Task: estimate the r2SCAN ΔSCF result for a Zn atom (neighbours O at 1.83, 1.83 and 2.00 Å; nearest metal Zn at 2.98 Å; 2.14 Å from the defect) at an O vacancy (charge +2; the missing O was bonded to 1 In and 3 Zn; nearest metals Zn at 2.1 Å, Zn at 2.3 Å, In at 2.6 Å, Zn at 2.9 Å and Zn at 2.9 Å) in a-InZnO (In:Zn = 1:2) (remark: not checked against measurements; a learned potential made the glass; without the cell's charged background, about 0.2 eV higher per unit of positive charge).
Answer: ΔBE(Zn 2p) relative to the Zn mean in the defect-free film 0.82 eV